DFT results

Li2PtSb [F-43m], (111) surface by r²SCAN+rVV10 → surface energy 0.76 J/m²
ordered K$_{0.5}$Na$_{0.5}$CoO$_2$ [I$\bar{4}$] by r²SCAN+U → density 3.65 g/cm3, E$_{compound}$ − E$_{competing}$ phases 90 meV/atom